- CrO2H (R3m): r2SCAN+rVV10, averaged at 300 K ⟨mh*⟩ 3.42 m_0
- Ruddlesden-Popper SnSr2O4 (I4/mmm): r2SCAN, averaged at 300 K ⟨mh*⟩ 1.63 m_0
- AgCs2GeCl5 (C2/m): r2SCAN, averaged at 300 K ⟨mh*⟩ 0.41 m_0
- PbLa2Se4 (I-42d): a calculation of effective masses (r2SCAN on HSE06's structure, without spin-orbit coupling) ⟨mh*⟩ 1.60 m_0, electron effective mass for density of states calculations 0.84 m_0, electron effective mass in the lightest direction 0.31 m_0, maximum directional electron effective mass 0.80 m_0, interband spacing to the next-higher band at the electron band edge 0.61 eV, valence-band DOS effective mass 6.05 m_0
- LuAsOI (P-3m1): r2SCAN, averaged at 300 K ⟨mh*⟩ 1.84 m_0
- VO5As (P4/n): r2SCAN+rVV10, averaged at 300 K ⟨mh*⟩ 4.70 m_0
- ThZrN2S (P3m1): r2SCAN, averaged at 300 K ⟨mh*⟩ 0.78 m_0
- ilmenite-type ZnSiO3: a calculation of effective masses (r2SCAN on HSE06's structure, without spin-orbit coupling) ⟨mh*⟩ 3.37 m_0, electron effective mass for density of states calculations 0.37 m_0, electron effective mass in the lightest direction 0.32 m_0, maximum directional electron effective mass 0.41 m_0, interband spacing to the next-higher band at the electron band edge 3.27 eV, valence-band DOS effective mass 12.93 m_0
- ReGaSi (P4/nmm): r2SCAN+rVV10, averaged at 300 K ⟨mh*⟩ 0.37 m_0
- Ba2HgTeO6 (I4/m): r2SCAN+rVV10, averaged at 300 K ⟨mh*⟩ 1.30 m_0
- Sn2GeS4 (Cc): r2SCAN, averaged at 300 K ⟨mh*⟩ 1.20 m_0
- Li2TeO3 (C2/c): r2SCAN+rVV10, averaged at 300 K ⟨mh*⟩ 4.47 m_0
- GaTeI (P-3m1): r2SCAN+D4, averaged at 300 K ⟨mh*⟩ 2.26 m_0
- KLiAl2Sb2 (P-6m2): r2SCAN+rVV10, averaged at 300 K ⟨mh*⟩ 0.36 m_0
- Zn2AsN3 (Cmc2_1): a calculation of effective masses (r2SCAN on HSE06's structure, without spin-orbit coupling) ⟨mh*⟩ 1.02 m_0, electron effective mass for density of states calculations 0.21 m_0, electron effective mass in the lightest direction 0.18 m_0, maximum directional electron effective mass 0.24 m_0, interband spacing to the next-higher band at the electron band edge 2.35 eV, valence-band DOS effective mass 1.65 m_0
- SnCa3Se4 (Pm-3m): r2SCAN+rVV10, averaged at 300 K ⟨mh*⟩ 0.04 m_0
- SnNaN (P6_3mc): r2SCAN, averaged at 300 K ⟨mh*⟩ 1.22 m_0
- Zn4CuPS3 (P3m1): a calculation of effective masses (r2SCAN on HSE06's structure, without spin-orbit coupling) ⟨mh*⟩ 0.28 m_0, electron effective mass for density of states calculations 0.17 m_0, electron effective mass in the lightest direction 0.18 m_0, maximum directional electron effective mass 0.20 m_0, interband spacing to the next-higher band at the electron band edge 0.71 eV, valence-band DOS effective mass 1.13 m_0
- HfNI (Pmmn): r2SCAN, averaged at 300 K ⟨mh*⟩ 0.43 m_0
- ordered GeAs0.75P1.25 (Cm): r2SCAN, averaged at 300 K ⟨mh*⟩ 0.86 m_0
- SnGe2O6 (P312): a calculation of effective masses (r2SCAN on HSE06's structure, without spin-orbit coupling) ⟨mh*⟩ 1.37 m_0, electron effective mass for density of states calculations 0.20 m_0, electron effective mass in the lightest direction 0.19 m_0, maximum directional electron effective mass 0.20 m_0, interband spacing to the next-higher band at the electron band edge 5.00 eV, valence-band DOS effective mass 3.16 m_0
- Mn2Ba2SbPF2 (P4mm): r2SCAN, averaged at 300 K ⟨mh*⟩ 0.56 m_0
- SnAlGaO5 (C2/m): a calculation of effective masses (r2SCAN on HSE06's structure, without spin-orbit coupling) ⟨mh*⟩ 7.31 m_0, electron effective mass for density of states calculations 0.37 m_0, electron effective mass in the lightest direction 0.33 m_0, maximum directional electron effective mass 0.47 m_0, interband spacing to the next-higher band at the electron band edge 1.92 eV, valence-band DOS effective mass 8.99 m_0
- InSe (Pnnm): r2SCAN+rVV10, averaged at 300 K ⟨mh*⟩ 0.38 m_0 [observed: InSe (γ, R3m): hole mass = 0.73 m_e (in the basal plane, photoluminescence)]